DFT results

Crystal, Theory, Remark, one-step enthalpy of the transition state relative to the reactants at 298 K [kJ mol⁻¹]
gas-phase reaction BiH2Et → BiH + C2H6, ωB97M(2)//PBE0-D3(BJ), not checked against measurements; a structure keeps a stray imaginary mode; the products need a change of spin, 147.7